Simulation summary

* Co4MoNbTi6 (I4/mmm, no. 139): r²SCAN bulk modulus 178 GPa
* Hg2Sn2Sr3 (Immm, no. 71): GGA-PBEsol lattice constant a 4.300 Å, lattice constant b 4.848 Å, lattice constant c 21.00 Å, density 6.839 g/cm³, mean distance to the nearest neighbour 3.084 Å, mean distance from Sn to its 2 nearest neighbours 2.920 Å